Q: What does DFT (r2SCAN) give for B2FeO6Y (space group R-3, #148) (remark: not the ground state; without LO-TO splitting)?
A: The top optical phonon is 1232 cm-1.

Q: What does HISS give for Ti2PtPd (space group P4/mmm)?
A: The computed band gap is 0.00 eV.